With HSE06 hybrid DFT, we obtain for the (11-20) surface of NiSnBi in R-3m (6.4 Å film) (remark: doubtful: it includes the strain energy of another functional's geometry) a surface energy of 0.71 J/m².
With HSE06 hybrid DFT, we obtain for a neutral Al-on-Pt antisite in monoclinic Mo3Co2PtAl2 in Pm, No. 6 (relative to the pure elements, supercell of 32 atoms) (remark: doubtful: it includes the strain energy of another functional's geometry) a formation energy of -4.77 eV.